Simulation summary

Formula  Symmetry  System  Functional  Relative energy of the half-Heusler form [meV per atom]
HgRbSb  #194  type: half-Heusler  MS2  283
NaCsSe  #129  -  r2SCAN+rVV10  257
PdNiGe  #129  -  r²SCAN  210